A Ga atom (bonded to 4 O; 3.12 Å from the defect) at interstitial H (charge +1; as a hydroxyl; nearest metals Ga at 2.4 Å, Ga at 2.6 Å, Zn at 2.6 Å, Zn at 2.9 Å and Ga at 3.0 Å) in amorphous InGaZnO4 of low density (5.53 g/cm³) was studied in r²SCAN (remark: such values missed their lab check; a learned potential made the glass), where its ⁷¹Ga quadrupole coupling constant (C_Q) equals 14.7 MHz and its electric-field-gradient (EFG) asymmetry η equals 0.76.
Within HSE06 on r2SCAN geometries, a Ga atom (bonded to 5 O; 2.84 Å from the defect) at interstitial H (charge -1; as a hydroxyl; nearest metals Ga at 2.4 Å, Ga at 2.4 Å, Ga at 2.5 Å, Ga at 2.8 Å and Ga at 3.2 Å) in glassy Ga<sub>2</sub>O<sub>3</sub> (remark: such values missed their lab check; a learned potential made the glass; metals trap two of the electrons, and in HSE06 such forms are almost never as stable as charge +1; includes a lasting rearrangement of the glass) is found to have a ⁷¹Ga quadrupole coupling constant (C_Q) of 13.5 MHz.
A Ga atom (bonded to 4 O; 3.47 Å from the defect) at an O vacancy (charge 0; the missing O was bonded to 3 Ga; nearest metals Ga at 1.4 Å, Ga at 1.7 Å, Ga at 2.1 Å, Ga at 3.5 Å and Ga at 3.5 Å) in amorphous mixed oxide of indium, gallium and zinc in the atomic proportions 1:3:2 was studied in r²SCAN (remark: such values missed their lab check; a learned potential made the glass), where its ⁷¹Ga quadrupole coupling constant (C_Q) equals -7.6 MHz and its electric-field-gradient (EFG) asymmetry η equals 0.43.